[r2SCAN] CaCuO₂ (space group Cmcm): V/N = 12.5 Å^3/atom